When the (11-20) surface of Cd4ZnTe5 (R3m) is calculated with r2SCAN+rVV10, the surface formation energy is 0.4 J/m2. We ran r2SCAN+U on Li₂PbNiO₄ (P4₁22) and found that its formation energy is -1.5 eV atom⁻¹. When TaVRe₂ (Fm3̄m) is calculated with r2SCAN meta-GGA, the D_calc is 16.66 g/cm3, the energy above the convex hull of competing phases is 62 meV/atom, the cohesive energy is 7.34 eV atom⁻¹ and the electronic DOS g(EF) is 0.27 per eV per atom. We ran r2SCAN meta-GGA on Be₄Si₃P₂Se₃ (001) (P4̄m2) and found that its surface formation energy is 0.9 J/m2. We ran r2SCAN meta-GGA on Zr₅Zn₂ (I4/mmm) and found that its mean atomic volume is 21 Å³/atom. We ran r2SCAN+U with independent particles and r2SCAN+U's gap, where absorption reaches 1 per μm on MnFe₂TiO₆ (R3) (remark: by direct transitions alone, 0.33 eV above the indirect gap) and found that its optical absorption edge taken at α = 1 μm⁻¹ is 1.95 eV. We ran linear response in r2SCAN on MnP-type rhodium monogermanide (spin-orbit: if heavy) and found that its λep is 0.63. We ran r2SCAN meta-GGA on Ag2MgGeTe4 (Pmn21) and found that its formation energy is -0.3 eV atom⁻¹.